Simulation summary

[DFT (PBE)] Si2 Ta1 (I4/mmm): density = 8.89 g cm⁻³, energy relative to competing phases = 72 meV/atom, cohesive energy = 6.16 eV per atom, N(E_F) = 0.28 per eV per atom; vs experimental value: Si2 Ta1 (P6222): density 9.14 g/cm³ (given as specific gravity)